DFT results

- bare Ru(0001) surface, reaction C4H11OSi* → CH2* + C3H9OSi* at a full inhibitor layer of methoxytrimethylsilane (bound by SiMe3(OMe) → SiC4H11O* + ½ H2; 2.5 per nm²), 1.57 nm² supercell: r²SCAN+rVV10 (remark: an unconfirmed saddle; some of the layer's molecules broke further as it was packed) Si-C distance at the transition state (a bond that the reaction breaks) 1.93 Å, lower bound on the transition state's imaginary frequency 93 cm-1